Formula, Symmetry, Theory, ΔHf [eV/atom]
Sm2YCdZn4, "R-3m, rhombohedral", PET-OMat-S (machine-learned potential), -0.33